First-principles data

Formula	System	Theory	Remark	Result
pristine (101) facet of anatase TiO$_2$	surface Ti atom (bonded to 5 O, and to O of the adsorbate; 0.7 Å below the adsorbate-free surface's top heavy atom) beside intact adsorbed CF3COOH, coverage 0.86 per nm²	PBEsol ΔSCF on r²SCAN+rVV10 geometries	its lab check passed, but had no case like this; less sure for a transition metal in a compound	core-level Ti 2p3/2 binding-energy shift (relative to the substrate's own line) 0.10 eV
bare (100) face of TiN	surface Ti atom (bonded to 5 N, and to N of the adsorbate; 0.1 Å below the adsorbate-free surface's top heavy atom) beside intact adsorbed SiH3(NMe2), coverage 0.86 per nm²	r²SCAN ΔSCF on r²SCAN+rVV10 geometries	its lab check passed, but had no case like this	core-level Ti 2p3/2 binding-energy shift (relative to the substrate's own line) 0.03 eV; initial-state part of the Ti 2p3/2 shift (relative to the substrate's own line) 0.11 eV; final-state (screening) part of the Ti 2p3/2 shift (relative to the substrate's own line) -0.08 eV
bare C54-TiSi2(001)	surface Ti atom (bonded to 8 Si, and to N of the adsorbate; 0.1 Å above the adsorbate-free surface's top heavy atom; one of 2 alike) beside intact adsorbed HfCp(NMe2)3, coverage 0.64 per nm²	r²SCAN ΔSCF on r²SCAN+rVV10 geometries	its lab check passed, but had no case like this; the thin slab distorts; the surface is metastable, as it has a lower form; partly dissociated, with a bond stretched by over 18%; at best metastable, as a reacted form is lower	core-level Ti 2p3/2 binding-energy shift (relative to the substrate's own line) 0.75 eV; initial-state part of the Ti 2p3/2 shift (relative to the substrate's own line) 1.08 eV; final-state (screening) part of the Ti 2p3/2 shift (relative to the substrate's own line) -0.33 eV